DFT results

We ran harmonic transition-state theory on optB88-vdW//rev-vdW-DF2 on the reaction MoCl5* → MoCl4* + Cl* on Mo(110) precovered with 5.3 Cl per nm² (1.12 nm² cell) (remark: the same calculation in rev-vdW-DF2 missed its lab check on clean surfaces' barriers; the layer rearranges into a higher form than its reference, and a lower one may exist; it may split as it lands; the barrier may be too low, as DFT didn't follow the whole path) and found that its 200 °C forward rate constant, log10(k/s⁻¹) is 9.3, its 300 °C forward rate constant, log10(k/s⁻¹) is 9.8, its 400 °C forward rate constant, log10(k/s⁻¹) is 10.2 and its log10 kb (s⁻¹ per site, unit coverages) at 300 °C is -0.2.
When the reaction Ru(CH3C(O)CHC(CH2)O)(acac)2* → Ru(acac)2* + CH3C(O)CHC(CH2)O* on Ru(0001) (acac: acetylacetonate) is calculated with harmonic transition-state theory on RPBE//rev-vdW-DF2 (remark: close to its periodic image, so may depend on the cell's size; the barrier may be too low, as DFT didn't follow the whole path), the 200 °C forward rate constant, log10(k/s⁻¹) is 9.4, the 300 °C forward rate constant, log10(k/s⁻¹) is 10.1, the 400 °C forward rate constant, log10(k/s⁻¹) is 10.6 and the log10 kb (s⁻¹ per site, unit coverages) at 300 °C is 5.2.